Q: What does r²SCAN ΔSCF on r²SCAN+rVV10 geometries give for an O atom (in C2CoNO3; bonded to N; accepting an H bond from O) of the adsorbed product of the step Co(CO)3(NO) → Co(CO)2(NO)* + CO on SiO₂(101) (α-cristobalite, single SiOH: 4.9 nm⁻²) (surface coverage 0.61 nm⁻²) (remark: its lab check passed, but had no case like this; the product may have lower forms)?
A: The O 1s core ionization energy (relative to the vacuum level of the surface with no adsorbate, calibrated using one experimental peak) is 538.98 eV, the ΔBE(O 1s) vs. the substrate peak is 1.01 eV, the O 1s initial-state shift vs. the substrate line is 2.18 eV and the core-hole screening contribution to the O 1s BE shift relative to the substrate signal is -1.17 eV.

Task: estimate the PBEsol ΔSCF on r²SCAN+rVV10 geometries result for an O atom (bonded to C, and to Pt of the surface) of intact adsorbed HCOOH on bare Pt(111) (coverage 0.94 per nm²).
Answer: O 1s binding energy (referenced to the Fermi level, calibrated to one measured line) 531.95 eV

Task: estimate the r²SCAN ΔSCF on r²SCAN+rVV10 geometries result for an O atom (in C11H19O2Ti; bonded to C and Ti) of the adsorbed product of the step O-Ti(C5Me5)(OMe)2* + H2O → O-Ti(C5Me5)(OH)(OMe)* + MeOH (earlier: Ti(C5Me5)(OMe)3 binds at O-H and loses OMe as MeOH) on hydroxylated anatase TiO2(001), with 4.7 terminal OH per nm² (coverage 0.78 per nm²) (remark: its lab check passed, but had no case like this; the real surface's full reconstruction is left out; the product may have lower forms).
Answer: O 1s core ionization energy (relative to the vacuum level of the surface with no adsorbate, calibrated using one experimental peak) 536.93 eV, ΔBE(O 1s) vs. the substrate peak 1.28 eV, O 1s initial-state shift vs. the substrate line 0.36 eV and core-hole screening contribution to the O 1s BE shift relative to the substrate signal 0.92 eV

Q: What does PBEsol ΔSCF on r²SCAN+rVV10 geometries give for a surface O atom (bonded to 2 Hf, and to Si of the adsorbate; 0.1 Å above the adsorbate-free surface's top heavy atom; one of 2 alike) beside the adsorbed product of the step SiCl3* → SiCl2* + Cl* (earlier: Si2Cl6 dissociates at its bond to SiCl3; SiCl3 = trichlorosilyl) on clean m-HfO₂(1̄11) (surface coverage 0.76 nm⁻²) (remark: its lab check passed, but had no case like this; the product may have lower forms)?
A: The O 1s core ionization energy (relative to the vacuum level of the surface with no adsorbate, calibrated using one experimental peak) is 536.85 eV and the ΔBE(O 1s) vs. the substrate peak is 1.19 eV.

Task: estimate the LAK ΔSCF on r²SCAN geometries result for an O atom (bonded to 2 Hf at 2.00 to 2.07 Å and 1 Mo at 2.20 Å; 2.8 Å from the defect's centre; 2.0 Å into the monoclinic HfO2(010) from the electrode's outer plane) at Si on Mo's site (0.4 Å into the electrode from the electrode's outer plane) in a stack of monoclinic HfO2(010) between Mo(110) electrodes with 5.6 more O per nm² (remark: atoms' shifts narrowly missed their lab check; one small model of the interface; includes a wider rearrangement of the stack; the oxide's binding energies are probably too high).
Answer: O 1s BE (vs. E_F, calibrated to one measured line) 529.96 eV

Q: What does PBEsol ΔSCF on r²SCAN+rVV10 geometries give for an O atom (in C2H3O2; bonded to C, and to Al of the surface; accepting an H bond from O; one of 2 alike) of reacted acetic acid (split into C2H3O2 (on Al) and H (on O)) on clean (11̄02)-oriented α-Al₂O₃ surface (surface coverage 0.82 nm⁻²) (remark: other products may be lower)?
A: The O 1s core ionization energy (relative to the vacuum level of the surface with no adsorbate, calibrated using one experimental peak) is 537.80 eV and the ΔBE(O 1s) vs. the substrate peak is 1.68 eV.

Q: What does r²SCAN ΔSCF on r²SCAN+rVV10 geometries give for a surface O atom (bonded to Ga, and to Mo of the adsorbate; 1.0 Å above the adsorbate-free surface's top heavy atom) beside reacted MoF6 (split into F4Mo (on Ga and O) and 2 × F (on Ga)) on bare β-Ga2O3(010) (coverage 0.73 per nm²) (remark: its lab check passed, but had no case like this; the surface is metastable, as it has a lower form; other products may be lower; less sure, as electrons probably drifted into a level that the hole pulls down)?
A: The O 1s core ionization energy (relative to the vacuum level of the surface with no adsorbate, calibrated using one experimental peak) is 538.16 eV, the ΔBE(O 1s) vs. the substrate peak is 1.81 eV and the core-hole screening contribution to the O 1s BE shift relative to the substrate signal is -0.77 eV.

Q: What does PBEsol ΔSCF on r²SCAN+rVV10 geometries give for an O atom (in C5H2F6O2; bonded to H and C; donating an H bond to O) of reacted hexafluoroacetylacetone (enol) (inserted into a surface Si-Si bond) on fluorine-passivated Si(100)-2×1 surface with a single F on every dimer atom (surface coverage 0.85 nm⁻²) (remark: its lab check passed, but had no case like this; other products may be lower)?
A: The O 1s core ionization energy (relative to the vacuum level of the surface with no adsorbate, calibrated using one experimental peak) is 539.22 eV.

Task: estimate the PBEsol ΔSCF on r²SCAN+rVV10 geometries result for a surface O atom (bonded to 2 Zr, and to Al of the adsorbate; accepting an H bond from O; 0.2 Å below the adsorbate-free surface's top heavy atom) beside the adsorbed product of the step O-H* + AlEt3 → O-AlEt2* + C2H6 on surface-hydroxylated m-ZrO₂(001) (7.5 OH_br/nm²) (surface coverage 0.93 nm⁻²) (remark: its lab check passed, but had no case like this; the product may have lower forms).
Answer: O 1s core ionization energy (relative to the vacuum level of the surface with no adsorbate, calibrated using one experimental peak) 535.32 eV and ΔBE(O 1s) vs. the substrate peak 0.19 eV

Q: What does r²SCAN ΔSCF on r²SCAN+rVV10 geometries give for a surface O atom (bonded to H and 2 La, and to Ta of the adsorbate; donating an H bond to O; 0.1 Å below the adsorbate-free surface's top heavy atom) beside the adsorbed product of the step O-H* + O-Ta(NMe2)4* → (O)2Ta(NMe2)3* + HNMe2 (earlier: Ta(NMe2)5 binds at O-H and loses NMe2 as HNMe2) on hydroxylated hexagonal La2O3(0001), with 10.0 OH per nm² (coverage 0.83 per nm²) (remark: its lab check passed, but had no case like this; one of several forms of this termination; the surface is metastable, as it has a lower form; the product may have lower forms; a little less sure, as it converged slowly)?
A: The O 1s core ionization energy (relative to the vacuum level of the surface with no adsorbate, calibrated using one experimental peak) is 534.69 eV.

Task: estimate the HSE06 ΔSCF on r²SCAN+rVV10 geometries result for a surface O atom (bonded to H and 3 In; 0.1 Å above the adsorbate-free surface's top heavy atom) beside reacted HCOOH (split into CHO2 (on In) and H (on O)) on In₂O₃(111) (bixbyite, clean surface) (surface coverage 0.56 nm⁻²) (remark: other products may be lower).
Answer: O 1s core ionization energy (relative to the vacuum level of the surface with no adsorbate, calibrated using one experimental peak) 536.99 eV and ΔBE(O 1s) vs. the substrate peak 2.08 eV

Q: What does HSE06 ΔSCF on r²SCAN+rVV10 geometries give for an O atom (bonded to H and C, and to Si of the surface; donating an H bond to O) of intact adsorbed hexafluoroacetylacetone (enol) on pristine (0001) facet of β-phase Si₃N₄ (surface coverage 0.67 nm⁻²) (remark: its lab check passed, but had no case like this; the surface is metastable, as it has a lower form; at best metastable, as a reacted form is lower)?
A: The O 1s core ionization energy (relative to the vacuum level of the surface with no adsorbate, calibrated using one experimental peak) is 540.07 eV.